Simulation summary

* AgCu₂S₂O₁₀ (C2/m, monoclinic), under uniaxial strain of -3% in the [010] direction, other dimensions fixed: LAK calculated band gap 0.00 eV
* In₂Al₆N₅As₃ (P3m1, trigonal): WC calculated band gap 0.00 eV
* Sc₆MnGeN (F4̄3m, cubic): HSE06 calculated band gap 0.00 eV
* Fe₂CoGe (F4̄3m, cubic), under uniaxial strain of +2% in the [001] direction, other dimensions fixed: PBEsol calculated band gap 0.00 eV
* In2CaF4 (I4/mmm): M05-2X calculated band gap 3.59 eV
* Hf₆FeGa₂ (P6̄2m, hexagonal), at 8 GPa: rMS-RPBEl calculated band gap 0.00 eV
* MgLi₂GeS₄ (I4̄2m, tetragonal), constrained to the MgLi₂SnS₄ lattice: DD-r²SCANH calculated band gap 4.40 eV
* Zr5WZn2 (I4/mmm), on the lattice of Ti5WZn2: PBEsol calculated band gap 0.00 eV
* Zn2OS (Pmmn): HSE06 calculated band gap 2.30 eV; vs lab value: ZnO0.5S0.5 (alloy): band gap 2.6 eV (films by pulsed laser deposition and ALD)
* Ag2CO3 (P21/m): HSE06 calculated band gap 1.92 eV; vs lab value: band gap 2.5 eV (monoclinic)
* Al₈PAs₃Sb₄ (C2, monoclinic), under uniaxial strain of -0.75% in the [010] direction: optB88-vdW calculated band gap 1.29 eV
* Sn₂Cd₃SeTe₄ (Cm, monoclinic): GW (G0W0@r²SCAN) calculated band gap 1.28 eV
* CdZr₃O (Cmcm, orthorhombic): HSE06 calculated band gap 0.00 eV
* CaLa₂TiO₆ (R3̄, rhombohedral): HSE06 calculated band gap 4.96 eV
* Au₆PNbS₈ (P4̄m2, tetragonal): HSE06 calculated band gap 1.04 eV
* Mg3Cd2Zn3O8 (Cm), at 6 GPa: r2SCAN calculated band gap 1.04 eV
* RbBeP (P6₃/mmc, hexagonal): HSE06 calculated band gap 1.57 eV
* KNaSrCaCl₆ (R3, rhombohedral): CAM-B3LYP calculated band gap 9.58 eV
* HgInAs (C2/m, monoclinic): HSE06 calculated band gap 0.00 eV
* Ru₂Ir₉Co (P4/mmm, tetragonal), (100) biaxial strain, ε = +0.5%: PBEsol+DMFT calculated band gap 0.00 eV
* Fe₆CGe₂ (P6̄2m, hexagonal): rMGGAC calculated band gap 0.00 eV
* RhZn13 (C2/m): HSE06 calculated band gap 0.00 eV
* SiH₈ (I4̄m2, tetragonal): DD-RSH-CAM calculated band gap 11.60 eV
* PbBi₂S₄ (R3̄m, rhombohedral), (0001) biaxial strain, ε = -1%: rev-vdW-DF2 calculated band gap 0.73 eV